Computed values

| compound | symmetry | system | functional | remark | result |
|---|---|---|---|---|---|
| palladium silicide | #189 | silicon-site molybdenum, lowest-energy inequivalent site, rich limits bounded by the elemental phases or spontaneous vacancy formation, competing compounds not considered | RPBE on r2SCAN geometries | not checked against measurements | solution energy (Pd-rich, Mo from bulk Mo) 1.29 eV; solution energy (Si-rich, Mo from bulk Mo) 3.27 eV |
| Hf0.75Zr0.25O2:Si (Pca2₁, Si on 6.25% of cation sites) | - | 0 GPa, one Hf23Zr7Si2O64 quasirandom supercell, spatially uniform +P to −P switching, tetragonal pathway | GGA-PBEsol | not checked against measurements; the tetragonal structure is distorted | switching barrier 25.4 meV per formula unit; energy of the reversed state relative to the start, with the dopants left in place 5.8 meV per formula unit; spontaneous polarization (half the charge switched along c) 43.1 μC/cm² |
| a shorted capacitor of tetragonal (P4mm) KNbO3 (001) between Pt(001) electrodes | - | 16 cation planes thick, ending in NbO2 below and KO above, fcc Pt strained to fit the film, abrupt single-domain model, polarized toward the top interface | r2SCAN+rVV10 | the same calculation in HSE06 missed its lab check; a band edge is near the Fermi level in r2SCAN+rVV10, so carriers may spill into the film | electron barrier (interface that the polarization points away from) 0.06 eV; electron barrier (interface that the polarization points toward) 0.05 eV; hole barrier (interface that the polarization points away from) 1.92 eV; hole barrier (interface that the polarization points toward) 1.93 eV |
| (Sr, W) co-doped monoclinic HfO2 (P21/c) with 6.25% Sr and 6.25% W on the cation sites | - | no applied stress, one SQS realization with cell contents Hf28Sr2W2O64 | r2SCAN+rVV10 | not checked against measurements | shortest edge of the pseudocubic cell 5.116 Å; middle edge of the pseudocubic cell 5.214 Å; longest edge of the pseudocubic cell 5.265 Å |
| Al-Hf compound Al3Hf | #139 | free-standing 2.35 nm thick (112) film, D022 structure, 10 atomic planes, 300 K, transport direction [11-1] | RPBE on rescaled r2SCAN geometries | not checked against measurements | ballistic conductance per width (Fermi level shifted by -0.2 eV) 10.9 G₀/nm; ballistic conductance per width (Fermi level shifted by -0.1 eV) 10.9 G₀/nm; ballistic conductance per width (Fermi level shifted by +0.1 eV) 10.0 G₀/nm; ballistic conductance per width (Fermi level shifted by +0.2 eV) 9.08 G₀/nm |
| bare Pnma-NiSi(010) (shortest cell edge along b) | - | surface Si atom (bonded to 4 Ni and Si, and to N of the adsorbate; 0.2 Å above the adsorbate-free surface's top heavy atom; one of 2 alike) beside intact adsorbed Zr(NEtMe)4, adsorbed at a surface density of 0.44 × 10¹⁴ per cm² | r2SCAN+rVV10 | the thin slab distorts; the surface is metastable, as it has a lower form; partly dissociated, with a bond stretched by over 18% | shortest bond length Si-Ni 2.28 Å; longest bond length Si-Ni 2.42 Å; bond length Si-Si 2.51 Å; bond length Si-N (to the adsorbate) 1.87 Å |
| scission of the Si-N bond of SiF3-N(SiH3)2 (a Si3N4 model cluster) by HF2⁻ in aqueous solution | - | associative attack at 1 molar etchant, with 6 more water molecules included explicitly | ωB97M-V/SMD//B3LYP-D4 | this method missed its lab check; no saddle was found, so a constrained structure stands in for it | electronic energy of the first transition state relative to the separated reactants (Si-F forms) -13.3 kJ/mol |
| decomposition Mo(C6H6)2* → Mo(C6H6)* + C6H6* on MoSi2(110) (tetragonal, Mo/Si-terminated) | - | - | r2SCAN+rVV10//rev-vdW-DF2 | the same calculation in rev-vdW-DF2 missed its lab check; DFT didn't follow the whole path | activation barrier from the adsorbed reactant 1.39 eV; energy of the transition state relative to the gas-phase reactant 0.41 eV |
| bare ZnO(10-10) in the wurtzite structure | - | ordered monolayer of the thiol C6H6S (R-SH → RS* + H*, R = phenyl, H* on a surface anion), 2-molecule cell, 3.98 molecules/nm² | rev-vdW-DF2 | this kind of calculation missed its lab check | monolayer thickness (from the uncoated surface's top atom to the molecules', not counting H) 5.5 Å |
| amorphous Si2N2O terminated with 1.7 NH2, 3.4 OH and 3.4 NH per nm² | - | C atom (bonded to 3 H and In; one of 3 alike) of intact adsorbed InMe3, adsorbed at a surface density of 0.85 × 10¹⁴ per cm² | HSE06 ΔSCF on r2SCAN+rVV10 geometries | its lab check passed, but had no case like this; one small patch, and a learned potential made the glass; the surface is metastable, as it has a lower form | core-level C 1s binding energy (from the vacuum level of the adsorbate-free surface, calibrated to one measured line) 288.18 eV |
| fluorinated anatase TiO2(001), with 4.7 terminal F per nm², after replacing 1.6 O per nm² by 2 F each | - | 1.28 nm² cell | HSE06//r2SCAN+rVV10 | a rebuilt layer, which a real surface needn't reach | highest occupied level of the slab's upper half (relative to vacuum) -9.72 eV; lowest unoccupied level of the slab's upper half (relative to vacuum) -5.79 eV |
| low-density non-crystalline InGaZnO4 (mass density 4.75 g/cm³) | - | In atom (neighbours O at 2.07, 2.15, 2.22, 2.22, 2.24 and 2.25 Å; nearest metal Zn at 2.99 Å; 6.53 Å from the defect) at interstitial H (charge 0; as a hydroxyl; nearest metals Ga at 2.4 Å, Zn at 2.6 Å, In at 2.7 Å, Ga at 3.2 Å and Zn at 3.2 Å) | r²SCAN | not checked against measurements; a learned potential made the glass; it may ionize in a larger cell; this method's Ga and In couplings were 30 to 70% too small in two measured radicals; the isotropic part lacks core polarization | isotropic ¹¹⁵In hyperfine coupling 108 MHz; principal ¹¹⁵In hyperfine value (smallest in size) 107 MHz; principal ¹¹⁵In hyperfine value (middle in size) 108 MHz; principal ¹¹⁵In hyperfine value (largest in size) 110 MHz |
| HfZrO4 | Pc | Pt on Hf's site, polar orthorhombic phase, Hf and Zr in alternate (001) planes, charge -3, spin 1/2, about C1 symmetry, nucleus: O with 2 Zr at 2.05 to 2.19 Å and 1 Hf at 2.15 Å, 2.64 Å from the atom with the most spin | r2SCAN on HSE06 geometries | this charge is never the stable one | net spin on the atom (in its Voronoi cell) 0.100 electrons |
| AlEt3 adsorbed on bare In0.5Ga0.5As(110) | - | molecular adsorption, coverage 0.69 nm⁻² | r2SCAN+rVV10 | the alloy is an ordered stand-in | shortest bond from adsorbate Al to surface As 2.52 Å; shortest bond from adsorbate C to surface Ga 2.07 Å; largest change in Al-C bond length on adsorption 0.353 Å |
| NH2 adsorbed on GaN(10-10), with one NH2 on each top Ga and one H on each top N | - | molecular adsorption, coverage 1.01 nm⁻² | r2SCAN+rVV10 | - | deformation energy of the surface 0.07 eV; deformation energy of the adsorbate 0.00 eV; interaction energy of the deformed adsorbate and surface -0.50 eV; nonlocal dispersion term of the adsorption energy -0.12 eV; zero-point energy change on adsorption 0.09 eV; highest harmonic wavenumber of the adsorbate 3472 cm-1 |
| amorphous In-Zn oxide (In:Zn = 1:2) | - | O atom (bonded to 1 In and 3 Zn; 2.85 Å from the defect) at an O vacancy holding one H (charge -1; as H on metal; the missing O was bonded to 1 In and 3 Zn; nearest metals Zn at 1.9 Å, Zn at 2.1 Å, In at 2.3 Å, Zn at 2.4 Å and Zn at 2.8 Å) | LAK on r2SCAN geometries | such values missed their lab check; a learned potential made the glass; it may ionize in a larger cell; metals trap two of the electrons, and in HSE06 such forms are almost never as stable as charge +1 | quadrupole coupling C_Q of ¹⁷O -1.35 MHz |
| α-cristobalite SiO2(101) surface with 4.9 single silanol groups per nm² | - | band of the bend of OH bonded to Hf (2 modes per cell) at the reacting site before the step Hf-O-H* + Hf(NMe2)4 → Hf-O-Hf(NMe2)3* + HNMe2 (earlier: HfCl4 binds at O-H and loses Cl as HCl, then H2O replaces the grafted group's Cl with OH, releasing HCl (three times)), A_cell = 1.6 nm² | GGA-PBEsol | not checked against measurements; less sure, as it couples to atoms that were held | infrared intensity (per cell, field normal to the surface) 3.7 km/mol |
| GaSe-type In2SSe bilayer in AbbA BccB stacking with the layers facing each other through their Se planes, each layer Se-In-In-S from the interface outward | - | sites labeled bottom to top, uppercase for anions and lowercase for cations | HSE06 on r2SCAN+rVV10 geometries | not checked against measurements | mean electrostatic potential at the upper layer's atoms minus the lower's -5.2 mV |
| β-Si3N4(0001) with 6.0 NH2 and 6.0 NH per nm² | - | etch step (*N)2(*NH)Si(SH) + HF(g) + H2O(g) → (*N)2SiF(SH) + *NH2 + H2O(g) (HF breaking the Si-N back bond (to *NH), with H2O as the proton's relay), 1.50 nm² cell | transition-state theory on RPBE//r2SCAN+rVV10 | r2SCAN+rVV10 missed its lab check on barriers; a higher saddle may lie on the way; a proton is already shared or passed in the adsorbed state; the path runs on past a lower adduct | log10 of the rate constant of crossing the barrier in s⁻¹ (from the adsorbed state, 25 °C) -30.0; log10 of the rate constant of crossing the barrier in s⁻¹ (from the adsorbed state, 250 °C) -11.7; log10 of the rate constant of crossing the barrier in s⁻¹ (from the adsorbed state, 600 °C) -2.0 |
| H-covered Ge(111) | - | neutral N atom on Ge's site, 1.25 nm² cell | r2SCAN+rVV10 | this method missed its lab check | segregation energy from the eighth atomic layer to the top atomic layer (negative if favourable) -1.35 eV; segregation energy from the eighth atomic layer to the second atomic layer (negative if favourable) -0.59 eV; segregation energy from the eighth atomic layer to the third atomic layer (negative if favourable) -0.29 eV; segregation energy from the eighth atomic layer to the fourth atomic layer (negative if favourable) -0.05 eV; segregation energy from the eighth atomic layer to the top atomic layer, with that site's H gone to the gas as ½ H2 (negative if favourable) -0.80 eV |
| reaction SiH(CH3)3* → SiH(CH3)2* + CH3* on Ru(0001) precovered with 3.1 Me-amd per nm² | - | 1.59 nm² cell, Me-amd: N,N'-dimethylacetamidinate | rev-vdW-DF2 | the barrier may be too high, as the path starts above the reactants' lowest state; the barrier may be too low, as DFT didn't follow the whole path | Si-C distance in the transition state (breaking bond) 2.70 Å; magnitude of the transition state's imaginary frequency (rigid slab) 399 cm-1; net Bader charge on the adsorbate in the transition state -0.26 e; zero-point correction to the forward barrier -0.10 eV |
| zinc blende Si0.5Ge0.5 | - | silicon-site manganese, an ordered alloy, charge 0, spin 3/2, about C3v symmetry, nucleus: Si with 4 Ge at 2.40 to 2.41 Å, 3.92 Å from the atom with the most spin, mean of 6 alike | PBEsol on HSE06 geometries | may be spin-contaminated; sensitive to the k-mesh | net spin on the atom (in its Voronoi cell) -0.012 electrons |
| H transport along the coincidence interface of Ir(111) with β-Si3N4(0001) | - | 25:3 heterointerface supercell, azimuthal angle 30°, misfit strain of 3.2% and 3.2% accommodated in Si3N4 | RPBE | the same calculation in r2SCAN missed its lab check; an idealized interface; some host atoms leave their sites in the lowest form | segregation energy from its most stable site in bulk Ir (negative if bound) -1.89 eV |
| theta-Al2O3 | C2/m | Hf on Al's site next to N on O's site, charge -1, spin 1/2, on the Al site with 6 O at a mean 1.93 Å and the O site with 4 Al at a mean 1.93 Å, about Cs symmetry, nucleus: O with 3 Al at 1.77 to 1.86 Å, 3.4 Å from the atom with the most spin | HSE | - | isotropic ¹⁷O hyperfine coupling a -35.3 MHz; axial ¹⁷O hyperfine coupling b (A∥ = a + 2b) -3.44 MHz; quadrupole coupling eQVzz/h of ¹⁷O 3.04 MHz; field-gradient asymmetry η 0.09; net spin on the atom (in its Voronoi cell) 0.050 electrons; net s spin on the atom (in its PAW sphere) 0.004 electrons |